Formula  Space group  Method  min. N–1NN distance [Å]  Longest N–X distance (X = first-shell neighbor) [Å]
Si2GeN4  P21/m  DFT (PBE)  1.740  1.866